Computed values

BEEF-vdW run on GaIn5Se4S2 (P3m1), phosphorus-on-sulfur substitution (P_S) (site 2 of 2), substitution level 1/6 (remark: doubtful: it includes the strain energy of another functional's geometry) finished: substitution energy = 1.83 eV
HSE06 run on D019 Ti3Sn (P63/mmc), Ni substituting for Sn, 1 in 6 finished: substitution energy = 1.55 eV
PBEsol run on andalusite (Al2SiO5), cadmium-on-aluminum substitution (Cd_Al) (5-fold site), substitution level 1/8 (remark: doubtful: two programs disagree under PBEsol) finished: substitution energy = 7.70 eV
PET-OMat-S (machine-learned potential) run on ferroelectric LN (R3c), lutetium-on-niobium substitution (Lu_Nb), substitution level 1/8 finished: substitution energy = 2.32 eV